Simulation summary

formation of the Co(CO)3⁺/NO⁻ ion pair in electron collisions with free Co(CO)3(NO) molecules
functional: CCSD(T)//ωB97X-D3(BJ)
remark: not checked against measurements; some of this molecule's thresholds have a large triples correction
thermochemical threshold Eth(0 K): 9.56 eV

second transition state in the aqueous cleavage of the Si-C bond of SiF3-C6H5 (a cluster model of a low-k film, as made or after a plasma) by OH⁻, 3 further explicit waters, etchant at 1 mol/L, associative path; at this point: Si-O forms
functional: B3LYP-D4/C-PCM
distance between the central Si and the leaving C: 1.905 Å
imaginary frequency (absolute value): 70 cm^-1
forming Si–O bond distance: 3.007 Å
angle between the forming bond and the leaving-group bond: 82 degrees

amorphous HfO2 with a surface OH density of 6.7 nm⁻², C atom (bonded to 2 H and 2 C; one of 2 alike) of intact adsorbed BuOH, areal coverage of 0.84 per square nanometer
functional: r2SCAN ΔSCF on r2SCAN+rVV10 geometries
remark: not checked against measurements; one small patch, and a learned potential made the glass
core-level C 1s binding-energy shift (relative to C bonded to 2 H and 2 C in gaseous BuOH, a mean over 2 such atoms): -0.82 eV
initial-state part of the C 1s shift (relative to C bonded to 2 H and 2 C in gaseous BuOH, a mean over 2 such atoms): 0.37 eV
final-state (screening) part of the C 1s shift (relative to C bonded to 2 H and 2 C in gaseous BuOH, a mean over 2 such atoms): -1.19 eV

amorphous HfO2 on an amorphous SiO2 substrate, O atom (bonded to 3 Hf at 2.05 to 2.11 Å; 2.5 Å from the defect's centre; 2.1 Å into the amorphous HfO2 from the interface) at an O vacancy with added H (charge -1; 1.6 Å into the amorphous HfO2 from the interface) in a stack
functional: r2SCAN ΔSCF on HSE06 geometries
remark: atoms' shifts narrowly missed their lab check; one small model of the interface; includes a wider rearrangement of the stack; atoms move off their sites
O 1s core-level shift (CLS) referenced to the same atom in the defect-free cell: -0.56 eV

amorphous In-Zn oxide (In:Zn = 1:2), O atom (of a hydroxyl; neighbours Zn at 2.09 Å (which has 5 O), In at 2.15 Å (5 O), In at 2.16 Å (5 O); H at 0.995 Å; 0.99 Å from the defect) at interstitial H (charge -1; as a hydroxyl; nearest metals Zn at 2.2 Å, Zn at 2.5 Å, Zn at 2.6 Å, In at 2.8 Å and In at 2.9 Å)
functional: r2SCAN ΔSCF
remark: a learned potential made the glass; it may ionize in a larger cell; metals trap two of the electrons, and in HSE06 such forms are almost never as stable as charge +1; without the cell's charged background, about 0.2 eV higher per unit of positive charge
O 1s core-level binding energy shift relative to the O average in the defect-free film: 1.02 eV

isolated neutral Lu–Pb diatomic system, lowest-energy electronic solution found, vs. two non-interacting atoms
functional: scalar-relativistic PBE0
remark: not checked against measurements
interaction energy at a separation of 0.45 Å: 7704.9 eV
interaction energy at a separation of 0.5 Å: 5401.3 eV
interaction energy at a separation of 0.6 Å: 2758.1 eV
interaction energy at a separation of 0.7 Å: 1525.0 eV
interaction energy at a separation of 0.8 Å: 882.5 eV
interaction energy at a separation of 0.9 Å: 529.8 eV

HfZrO4 in #2, Pt dopant on a Zr site, atomically ordered alloy
functional: r2SCAN with HSE06 band edges
remark: a lower state may be missing; the carriers may be the host's own; a charge may not be stable
upper limit of the stable charge-state range: 2 e

anatase TiO2 in I41/amd, Al on Ti's site next to F on O's site, charge +1, spin 1/2, about C1 symmetry, nucleus: Ti with 6 O at 1.88 to 2.28 Å, 2.28 Å from the atom with the most spin
functional: r2SCAN on HSE06 geometries
remark: a lower, rearranged state exists; in a test radical the isotropic part was over 25% off the all-electron value
⁴⁷Ti isotropic hyperfine coupling constant: 2.53 MHz
⁴⁷Ti anisotropic hyperfine coupling b (A∥ = a + 2b): -0.08 MHz

H interstitial near the amorphous La2O3/amorphous SiO2 interface, d = 5.5 Å from interface 1 into a-La2O3, first shell: 1 La / 1 O (charge +2), 4 La (charge -1)
functional: HSE06
remark: one site in one model; its depth differs with its charge
net spin magnetic moment in charge state +1: 0.00 Bohr magnetons
minimum bond length at the H atom (H–O bond), charge state +1: 0.982 Å
q_IAO(H), charge state +1: 0.36 e

[TiO(C2H5NO2)(H2O)4]²⁺(aq) + C2H5NO2(aq) ⇌ [TiO(C2H5NO2)2(H2O)3]²⁺(aq) + H2O, ligand, in any protonation state: glycinate
functional: PBE0-D3(BJ)/SMD//B3LYP-D4 with no outer waters
remark: not checked against measurements, and ωB97M-V/SMD's mean absolute error on binding constants is 9.3 log units
log10 equilibrium constant (25 °C): 7.8

InGaZnO4, knocked-on oxygen atom, layered Ga/Zn-ordered structure (b < a < c), PKA bonded to 2 Ga and 2 Zn, 182-atom supercell at 0 K, recoil along [0.73 1 0.09], 38° from aiming at a bonded neighbour, passing 0.5 Å from the O atom 3.2 Å ahead
functional: r2SCAN molecular dynamics
maximum excursion d_max of the primary knock-on atom (PKA) following a recoil of 11.9 eV: 2.19 Å
maximum excursion d_max of the primary knock-on atom (PKA) following a recoil of 14.3 eV: 2.46 Å
maximum excursion d_max of the primary knock-on atom (PKA) following a recoil of 17.2 eV: 4.26 Å

Al(C2H5)3 adsorbed on Al/Ir-terminated IrAl(110) precovered with 2.9 CH2CHCH2 per nm², 1.02 nm² cell
functional: rev-vdW-DF2
remark: this method missed its lab check on clean surfaces; an adsorbed state may be short-lived; it may split as it lands; a bond is so stretched that an adsorbate may be little more than its pieces
change in adsorption energy relative to the clean surface (positive = weaker binding): 1.06 eV

monoclinic Ga2O3, interstitial O, total magnetic moment 1 μB for q = +1 and 0 μB for q = 0
functional: HISS
mass-weighted displacement ΔQ between charge states +1 and 0: 3.29 amu^½ Å
maximum atomic displacement between charge states +1 and 0: 0.37 Å

the reaction Ru(CH3CH(CH2)CH3)F4* → RuF4* + CH3CH(CH2)CH3* on Al/Ru-terminated RuAl(110)
functional: rev-vdW-DF2
remark: this method missed its lab check
activation barrier relative to the adsorbed reactant: 1.55 eV

O vacancy with added F near the interface of nitrided SiO2 on the polar faces of 4H-SiC, d = 0.9 Å into nitrided a-SiO2, interface 1 (4H-SiC Si face, (0001))
functional: HSE06
remark: one site in one model
net spin magnetic moment in charge state -1: 0.00 Bohr magnetons
minimum bond length at the F atom (F–Si bond), charge state -1: 1.667 Å
q_IAO(F), charge state -1: -0.60 e

α-cristobalite SiO2(101) with 4.9 single silanols per nm², band of the Si-O stretch of OH bonded to Hf and Si (one mode per cell) at the reacting site after the step Si-O-H* + HfCl4 → Si-O-HfCl3* + HCl (earlier: SiCl4 binds at O-H and loses Cl as HCl, then H2O replaces the grafted group's Cl with OH, releasing HCl (three times)), 1.6 nm² cell
functional: r2SCAN+rVV10
remark: the product may have lower forms
average length of the bonds undergoing the stretching vibration: 1.674 Å
Cartesian interatomic force constant along the bond: 18.9 eV/Å²

(0001)-oriented β-Si3N4 with 6.0 NH2 and 6.0 NH surface species per nm², band of the antisymmetric N-H stretch of weakly hydrogen-bonded NH2 bonded to Hf and Si (the higher in wavenumber of 2 such; one mode per cell) at the reacting site before the step N-HfCl(NH2)2* + NH3 → N-Hf(NH2)3* + HCl (earlier: HfCl4 binds at N-H and loses Cl as HCl, then NH3 replaces the grafted group's Cl with NH2, releasing HCl (twice)), 1.5 nm² surface cell
functional: rev-vdW-DF2
remark: not checked against measurements
infrared intensity per cell for polarization perpendicular to the surface: 6.0 km/mol

the aqueous equilibrium [Zn(H2PO4)2(H2O)3] + H2PO4⁻ ⇌ [Zn(H2PO4)3(H2O)3]⁻, ligand, in any protonation state: phosphate
functional: ωB97M-V/SMD//B3LYP-D4 with no outer waters
remark: this method missed its lab check; the method's mean absolute error on like measurements is 9.3 log units
log10 K_assoc at T = 25 °C: 3.6
ΔrG⦵(25 °C): -20.3 kJ mol⁻¹

a-InGaZnO (In:Ga:Zn = 3:1:1), O atom (bonded to 3 In; 2.87 Å from the defect) at interstitial H (charge +1; as a hydroxyl; nearest metals In at 2.4 Å, Zn at 2.5 Å, Zn at 2.6 Å, In at 2.6 Å and In at 2.6 Å)
functional: r²SCAN
remark: not checked against measurements; a learned potential made the glass; without the cell's charged background, about 0.2 eV higher per unit of positive charge; with the core hole its sign may differ
O 1s binding energy shift in the initial-state approximation, relative to the O mean in the pristine film: -0.61 eV
defect-induced initial-state shift in the O 1s binding energy of the same atom: 0.13 eV

otherwise H-covered Si(001)-(2×1) with SB steps (rebonded), reaction CH3* + H* → CH4(g) (recombinative desorption) at two neighbouring rebonded atoms at a step's foot (Si-CH3 and Ge-H), 4.73 nm² supercell
functional: transition-state theory on r2SCAN+rVV10
remark: this method missed its lab check on barriers; a state with two lone dangling bonds may have a lower, spin-polarized form
common logarithm of the reaction rate constant over the barrier (s⁻¹) at T = 400 °C: -6.6
common logarithm of the reaction rate constant over the barrier (s⁻¹) at T = 600 °C: -2.0
common logarithm of the reaction rate constant over the barrier (s⁻¹) at T = 800 °C: 0.9
common logarithm of the reaction rate constant over the barrier (s⁻¹) at T = 1000 °C: 2.9

amorphous In-Ga mixed oxide with a molar In-to-Ga ratio of 1:1, O atom (bonded to 1 In and 2 Ga; 3.07 Å from the defect) at an O vacancy with one H 2.6 Å away (charge -1; as H on metal; the missing O was bonded to 2 In and 1 Ga; the metals nearest to the vacant site are Ga at 1.6 Å, In at 1.9 Å, In at 2.0 Å, Ga at 3.6 Å and In at 3.7 Å)
functional: HSE06 on r2SCAN geometries
remark: such values missed their lab check; a learned potential made the glass; metals trap two of the electrons, and in HSE06 such forms are almost never as stable as charge +1
¹⁷O quadrupolar coupling constant C_Q: 6.04 MHz

MnCl2(s) in R-3m, etch reaction MnCl2(s) + iPrOH(g) → MnCl(OiPr)(g) + HCl(g)
functional: HSE06-D3(BJ)//r2SCAN+rVV10
remark: only r2SCAN+rVV10 has a lab check's verdict
overall energy of reaction per atom etched: 3.28 eV

bare Cu(111), C atom (in C4FeO4; bonded to O and Fe, and to Cu of the surface; one of 2 alike) of reacted Fe(CO)5 (split into C4FeO4 (on Cu) and CO (on Cu)), coverage 1.14 per nm²
functional: RPBE ΔSCF on r2SCAN+rVV10 geometries
remark: not checked against measurements; other products may be lower
core-level C 1s binding-energy shift (relative to C bonded to O and Fe in gaseous Fe(CO)5, a mean over 5 such atoms, after adding the adsorbate-free surface's work function): -3.31 eV

tetragonal NbAl3 in #139, vacancy-mediated migration of Ag, replacing aluminum, with an aluminum-site vacancy as its partner
functional: optB86b-vdW on r2SCAN geometries
remark: not checked against measurements
solute–vacancy binding enthalpy at 0 K (positive when the pair is bound): -0.16 eV

adsorbate-free wurtzite-structure ZnO(10-10), ordered monolayer of the thiol C11H24S (R-SH → RS* + H*, R = undecyl, H* on a surface anion)
functional: r2SCAN+rVV10 on rev-vdW-DF2 geometries
remark: not checked against measurements; a small difference, which magnifies errors
ΔE_rxn per additional molecule for a coverage change from 2.98 to 3.98 nm⁻² (exothermic if negative): -2.6 eV
ΔE_rxn per additional molecule for a coverage change from 3.98 to 4.47 nm⁻² (exothermic if negative): -1.9 eV

amorphous In-Zn mixed oxide with a molar In-to-Zn ratio of 1:5, Zn atom (bonded to 4 O; 3.76 Å from the defect) at an O vacancy holding one H (charge +1; as H on metal; the missing O was bonded to 4 Zn; nearest metals Zn at 1.9 Å, Zn at 1.9 Å, Zn at 2.1 Å, Zn at 2.6 Å and Zn at 3.2 Å)
functional: r²SCAN
remark: such values missed their lab check; a learned potential made the glass
C_Q (e²qQ/h) of ⁶⁷Zn: 10.0 MHz
EFG asymmetry parameter η: 0.16

a-InGaZnO (In:Ga:Zn = 4:1:1), O atom (neighbours Ga at 1.88 Å (which has 4 O), Zn at 1.93 Å (4 O), Zn at 2.00 Å (4 O), In at 2.39 Å (6 O)), defect-free, melt-quenched sample 7, broadened by 1 eV, energy scale aligned to the experimental peak of ZnO
functional: r2SCAN with half a core hole
remark: not checked against measurements; a learned potential made the glass
oxygen K-edge photoabsorption cross section at peak 1 of 3: 1.09 Mb
X-ray absorption cross-section σ at the 2nd of 3 O K-edge peaks: 1.19 Mb
peak absorption cross section σ_peak at the oxygen K edge (3rd peak out of 3): 0.45 Mb

wurtzite GaN, Li dopant on a Ga site neighboring a Fe dopant on a Ga site, charge +1, spin 3, about Cs symmetry, nucleus: Fe with 4 N at 1.84 to 1.95 Å, part of the defect and with the most spin
functional: DD-PBE0 on HSE06 geometries
remark: transition-metal guests' couplings missed their lab check; may be spin-contaminated; the orbital term is left out, and may be large
⁵⁷Fe isotropic HFC constant: -9.48 MHz
⁵⁷Fe dipolar hyperfine parameter A_dip (A∥ = A_iso + 2A_dip): -1.33 MHz

hydrogen transfer to the surface (SiH3CH3* → SiH2CH3* + H*) on Si-terminated Mo3Si(110) with an initial Si adatom density of 17.7 nm⁻², supercell area of 1.35 nm²
functional: harmonic transition-state theory on r2SCAN+rVV10//rev-vdW-DF2
remark: the same calculation in rev-vdW-DF2 missed its lab check on clean surfaces' barriers; the surface itself rearranges; the layer rearranges into a lower form than its reference; the search may have missed a lower arrangement of the layer
log10(k_rev/s⁻¹) at 300 °C, per site at unit coverages: -0.5

aqueous [Mn(C2H7NO)2(H2O)2]²⁺ ion, distorted octahedral, sextet, ligand bound by 2 alcohol OH and 2 amine N, protonated at coordinated alcohol O ×2; ligand, in any protonation state: ethanolamine
functional: ωB97M-V/SMD//B3LYP-D4 with no outer waters
highest occupied MO energy: -8.884 eV
E(LUMO) (may correspond to a diffuse state): 0.515 eV
ΔG_solv (implicit solvent): -787.6 kJ mol⁻¹
dipole moment relative to the centre of mass: 4.93 D

bare MgO(100) surface, Cl atom (bonded to Ta) of intact adsorbed TaCl5, areal coverage of 0.71 per square nanometer
functional: r2SCAN+rVV10
remark: a bond of the surface opens
Cl-Ta bond distance: 2.34 Å
height relative to the topmost heavy atom of the surface before adsorption: 5.0 Å

amorphous In-Ga mixed oxide with a molar In-to-Ga ratio of 1:2, O atom (bonded to 1 In and 2 Ga; 2.75 Å from the defect) at an O vacancy holding one H (charge -1; as H on metal; the missing O was bonded to 1 In and 2 Ga; nearest metals Ga at 1.5 Å, In at 1.6 Å, Ga at 2.3 Å, Ga at 3.3 Å and In at 3.4 Å)
functional: HSE06 on r2SCAN geometries
remark: such values missed their lab check; a learned potential made the glass; metals trap two of the electrons, and in HSE06 such forms are almost never as stable as charge +1
¹⁷O quadrupolar coupling constant C_Q: 5.25 MHz